Simulation summary

At the B3LYP-D4/C-PCM level, the third transition state in the aqueous cleavage of the Si-N bond of Si(OH)3-NHSi(OH)3 (a cluster model of silicon nitride) by HO2⁻ (keeping its O-O bond) (3 further explicit waters, etchant at 1 mol/L, associative path; at this point: Si-N breaks) shows an interatomic distance r(Si-N) for the bond to the departing group of 2.379 angstrom and a magnitude of the imaginary vibrational frequency of 165 cm-1.

According to B3LYP-D4/C-PCM, the second intermediate in the aqueous cleavage of the Si-N bond of Si(OSiH3)3-NHSiH3 (a cluster model of silicon oxynitride) by HO2⁻ (keeping its O-O bond) (3 further explicit waters, etchant at 1 mol/L, associative path; at this point: adduct) has an interatomic distance r(Si-N) for the bond to the departing group of 1.969 angstrom.

At the B3LYP-D4/C-PCM level, the first intermediate in the aqueous cleavage of the Si-N bond of Si(SiH3)2(NH2)-NHSiH3 (a cluster model of silicon-rich nitride) by water (3 further explicit waters, in pure water, associative path; at this point: adduct) shows an interatomic distance r(Si-N) for the bond to the departing group of 1.765 angstrom, a Si–O bond distance (new bond) of 1.778 angstrom and a ∠(new ligand–central atom–leaving group) of 89 deg.

At the B3LYP-D4/C-PCM level, intermediate 2 of the SiF₃-NHSi(NH₂)₃ + H₃PO₄ reaction (Si–N cleavage, aqueous, silicon nitride cluster model) (3 further explicit waters, etchant at 1 mol/L, associative path; at this point: adduct) shows an interatomic distance r(Si-N) for the bond to the departing group of 1.973 angstrom, a Si–O bond distance (new bond) of 1.644 angstrom and a ∠(new ligand–central atom–leaving group) of 87 deg.

At the B3LYP-D4/C-PCM level, the first transition state for wet F⁻ etching of the Si-N bond in Si(NH₂)₂(OH)-NHSiH₃, a cluster model of Si3N4, in water (2 further explicit waters, etchant at 1 mol/L, associative path; at this point: Si-F forms) shows an interatomic distance r(Si-N) for the bond to the departing group of 1.731 angstrom, a magnitude of the imaginary vibrational frequency of 159 cm-1, a silicon–fluorine separation along the forming bond of 2.219 angstrom and an angle between the incoming and leaving groups at the reaction center of 82 deg.

According to B3LYP-D4/C-PCM, the second intermediate in the aqueous cleavage of the Si-N bond of SiF3-NHSiH3 (a cluster model of silicon nitride) by HF2⁻ (4 further explicit waters, etchant at 1 mol/L, associative path; at this point: adduct) has an interatomic distance r(Si-N) for the bond to the departing group of 1.815 angstrom.

At the B3LYP-D4/C-PCM level, the third intermediate in the aqueous cleavage of the Si-N bond of Si(NH2)2-NH in the ring Si(NH2)2NH(SiH2NH)3 (a cluster model of silicon nitride) by water (helped by H3PO4) (3 further explicit waters, etchant at 1 mol/L, associative path; at this point: adduct) shows an interatomic distance r(Si-N) for the bond to the departing group of 1.786 angstrom.

According to B3LYP-D4/C-PCM, the second intermediate in the aqueous cleavage of the Si-N bond of Si(OH)F2-NHSiH3 (a cluster model of silicon nitride) by HO2⁻ (keeping its O-O bond) (3 further explicit waters, etchant at 1 mol/L, associative path; at this point: adduct) has an interatomic distance r(Si-N) for the bond to the departing group of 1.941 angstrom.

According to B3LYP-D4/C-PCM, the first intermediate in the aqueous cleavage of the Si-N bond of Si(OH)3-N(CH3)SiH3 (a cluster model of SiCN) by water (helped by H3PO4) (3 further explicit waters, etchant at 1 mol/L, associative path; at this point: adduct) has an interatomic distance r(Si-N) for the bond to the departing group of 1.967 angstrom.

According to B3LYP-D4/C-PCM, the fourth transition state in the aqueous cleavage of the Si-N bond of SiF3-NHSiH3 (a cluster model of silicon nitride) by F⁻ (2 further explicit waters, etchant at 1 mol/L, associative path; at this point: Si-N breaks) has an interatomic distance r(Si-N) for the bond to the departing group of 3.158 angstrom and a magnitude of the imaginary vibrational frequency of 69 cm-1.

At the B3LYP-D4/C-PCM level, the third transition state (TS3) in the aqueous hydrolysis of the Si-N bond of the SiF₃-NHSiF₃ cluster model of silicon nitride (3 further explicit waters, in pure water, associative path; at this point: 2 H transfers) shows an interatomic distance r(Si-N) for the bond to the departing group of 1.851 angstrom and a magnitude of the imaginary vibrational frequency of 737 cm-1.

At the B3LYP-D4/C-PCM level, the intermediate in the aqueous cleavage of the Si-N bond of Si(OSi(OH)3)(OH)2-NHSiH3 (a cluster model of nitride with silica on it) by HF2⁻ with NH4⁺ (3 further explicit waters, etchant at 1 mol/L, its parts already together, associative path; at this point: adduct) shows an interatomic distance r(Si-N) for the bond to the departing group of 2.027 angstrom, a Si–F bond distance (new bond) of 1.714 angstrom and a ∠(new ligand–central atom–leaving group) of 175 deg.

According to B3LYP-D4/C-PCM, the second transition state in the aqueous cleavage of the Si-N bond of Si(OSiH3)2(NH2)-NHSiH3 (a cluster model of silicon oxynitride) by H2PO4⁻ (3 further explicit waters, etchant at 1 mol/L, associative path; at this point: H transfer) has an interatomic distance r(Si-N) for the bond to the departing group of 1.873 angstrom and a magnitude of the imaginary vibrational frequency of 827 cm-1.

At the B3LYP-D4/C-PCM level, the third intermediate (INT3) in the aqueous cleavage of the Si-N bond of Si(NHSiH₃)(OH)₂-NHSiH₃, a silicon nitride cluster model, by the HF₂⁻ anion (3 further explicit waters, etchant at 1 mol/L, associative path; at this point: adduct) shows an interatomic distance r(Si-N) for the bond to the departing group of 2.044 angstrom, a Si–F bond distance (new bond) of 1.710 angstrom and a ∠(new ligand–central atom–leaving group) of 177 deg.

According to B3LYP-D4/C-PCM, the third intermediate in the aqueous cleavage of the Si-N bond of SiF2-NH in the ring SiF2NH(SiH2NH) (a cluster model of silicon nitride) by HF2⁻ (3 further explicit waters, etchant at 1 mol/L, associative path; at this point: adduct) has an interatomic distance r(Si-N) for the bond to the departing group of 2.026 angstrom.